Compound; Symmetry; Theory; Enthalpy of formation [eV/atom]
CNCl; Pmmn, no. 59; PBE+D3; 0.31